crystal; symmetry; system; experiment; method; remark; formation enthalpy [eV/atom]
Re₂Gd₅B₂C₅; No. 65; -; -; PBE+U; -; -0.20
wurtzite indium nitride; No. 186; -; formation enthalpy -21 kJ/mol (wurtzite, 298 K); BLYP; doubtful: it includes the strain energy of another functional's geometry; 0.06
V₂BiCsO₇; No. 26; -; -; PBE+U; -; -2.20
AlMgNaO₃; No. 15; -; -; MACE-MPA-0 (machine-learned potential); -; -2.44
GaCdPtLi; No. 216; -; -; PBEsol; -; -0.51
tellurobismuthite (bismuth telluride); -; -; formation enthalpy -79 kJ/mol (trigonal); PBEsol; -; 0.00
Ni₂YLaO₆; No. 123; -; -; PBE; -; -2.08
Ti₃CaBa₂O₉; No. 164; -; -; r2SCAN; -; -3.39
AgLaO₃; No. 221; -; -; r2SCAN; -; -1.76
AuLaSb₂; No. 129; -; -; PBEsol; -; -0.81
In₄AsN₃; No. 8; -; -; LDA; doubtful: it includes the strain energy of another functional's geometry; 0.01
TaHf₂C₃; No. 12; C2/m-ordered, unlike-pair fraction 44%; -; optB88-vdW; doubtful: it includes the strain energy of another functional's geometry; -1.00